We ran HSE03 on the (10-10) face of Y3MnAl3Si2 in P-62m (d_slab = 17.7 Å) (remark: not the ground state) and found that its magnetic moment is 0.4 μB/atom.
We ran HSE06 on Cs2GeF2Br3Cl in Fmm2 (remark: doubtful: the cell and its end members may not have kept one structure) and found that its energy of mixing from Cs2GeF2Cl4 and Cs2GeF2Br4 in the I4/mmm structure is 1.904 meV/atom.
When an indium-for-gallium substitution in WNi6Ga in P4/mmm (1 in every 4 substituted) is calculated with MS1 (remark: doubtful: it includes the strain energy of another functional's geometry), the substitution energy is 1.1 eV.
When a neutral zinc antisite on the cadmium site (site 1 of 2) in Cd3ZnO4 in Cmmm (pure-element reservoirs, 32-atom supercell) is calculated with r2SCAN+D4, the formation energy is -0.3 eV.
When a neutral native magnesium interstitial in MgMnCr4Se8 in F-43m (periodic cell with 28 atoms) is calculated with r2SCAN, the largest shift of a host atom is 1.886 Å.
When Pt8SeS7 in P1 is calculated with PET-OMat-S (machine-learned potential), the shear modulus (Hill average) is 48.78 GPa, the Young's modulus (Hill average) is 131.0 GPa, the highest zone-centre vibration of the computed cell is 411.4 cm⁻¹, the energy of mixing from PtS and PtSe in the P42/m structure is 5.484 meV/atom, the Poisson's ratio (Hill average) is 0.342 and the longitudinal speed of sound in a polycrystal is 4.334 km/s.
When a bismuth-for-germanium substitution in Zr4AuGe in P4/mcc (1 in every 4 substituted) is calculated with BEEF-vdW (remark: doubtful: it includes the strain energy of another functional's geometry), the substitution energy is 1.7 eV.
When a neutral oxygen vacancy (next to 2 Ti and 1 Zr) in ZrTiO4 in I41md (pure-element reservoirs, 36-atom supercell) is calculated with SevenNet-l3i5 (machine-learned potential), the formation energy is 4.8 eV.
We ran r2SCAN+rVV10 on a neutral manganese vacancy (10-fold site) in BaSr2Mn2Si4O14 in C2 (periodic cell with 46 atoms) and found that its net spin moment of the cell is 9 μB and its largest spin moment on one atom is 2.611 μB.
We ran r2SCAN on the (110) face of RhAuCuZn in F-43m (d_slab = 8.5 Å) and found that its mean distance to the nearest neighbour is 2.578 Å, its distance between the film's outermost nuclei is 6.671 Å and its shortest distance between two atoms is 2.544 Å.
We ran HLE16 on a nickel-for-zinc substitution in chalcopyrite ZnSiAs2 in I-42d (1 in every 8 substituted) and found that its net spin moment of the cell is 1.924 μB and its largest spin moment on one atom is 0.856 μB.
When a neutral bismuth antisite on the copper site in CaCu2Bi2O4Se2 in I4/mmm (pure-element reservoirs, 33-atom supercell) is calculated with r2SCAN (remark: doubtful: it includes the strain energy of another functional's geometry), the formation energy is 1.3 eV.
When the (001) face of YBiO4 in P2/c (d_slab = 5.4 Å) is calculated with mTASK, the ionization potential is 7.4 eV.
We ran HISS+SOC on the (100) surface of BaAu2InBi in I-4m2 (9.4 Å film) (remark: doubtful: it includes the strain energy of another functional's geometry) and found that its surface energy is 0.6 J/m2.
We ran HSE06 on a rhodium-for-cobalt substitution in B2 CoAl (1 in every 16 substituted) and found that its density of states within about 0.4 eV of the Fermi level is 0.200 states/eV per atom.
When a lithium-for-zinc substitution in MgSc2Zn in Fm-3m (1 in every 8 substituted) is calculated with PBEsol, the density of states within about 0.4 eV of the Fermi level is 1.001 states/eV per atom.
When TaMo4CN4 in P3m1 is calculated with r2SCAN, the density of states within about 0.4 eV of the Fermi level is 0.381 states/eV per atom.
When a nickel-for-copper substitution in Cu2CrGaO4 in C2/m (1 in every 8 substituted) is calculated with PBEsol+DMFT, the largest lasting moment of a d shell in the paramagnet is 2.918 μB and the largest instantaneous moment of a d shell is 3.062 μB.
We ran LDA on a gallium-for-aluminum substitution in Y2ScAlN4 in I-4 (1 in every 4 substituted) and found that its calculated widest gap near the Fermi level is 2.059 eV and its calculated gap between filled and empty levels is 2.059 eV.
When BaFeTeO6 in P312 is calculated with PBEsol (remark: doubtful), the lowest optical phonon at the zone centre (negative if imaginary) is 90.77 cm⁻¹.
We ran HSE06 on a neutral indium vacancy (site 1 of 4) in In4Ga3PAs6 in P1 (periodic cell with 28 atoms) (remark: doubtful) and found that its net spin moment of the cell is 0.500 μB and its largest spin moment on one atom is 0.299 μB.
When BaLa2Zn3 in P4/mmm is calculated with optB88-vdW, the density of states within about 0.2 eV of the Fermi level is 0.875 states/eV per atom.
When N substituting for C (3-fold site) in ZnC4H4O4 in C2 (1 in 16) is calculated with PBE0, the calculated widest gap near the Fermi level is 4.090 eV, the calculated gap between filled and empty levels is 4.090 eV, the net spin moment of the cell is 1 μB and the largest spin moment on one atom is 0.341 μB.
When a neutral O interstitial in HfNiZn11 in P-1 (26-atom cell, from the pure elements) is calculated with r2SCAN, the formation energy is -1.6 eV.